Simulation summary

HfGeSi2O8 in Pmm2, neutral O vacancy (site 4 of 8), 24-atom cell | PBEsol | average displacement of first-nearest-neighbor atoms away from the defect site 0.064 Å | largest host-atom relaxation distance 0.454 Å
AsSbSTe2 in R3m, P substituting for S, 1 in 7 | PBEsol | substitution energy E_sub 0.61 eV